* CaAgZnSi2 (space group I-4m2): DFT-r2SCAN a-axis length 4.190 Å, lattice constant c 10.48 Å, volumetric mass density 4.865 g/cm3, mean distance to the closest neighbouring atom 2.583 Å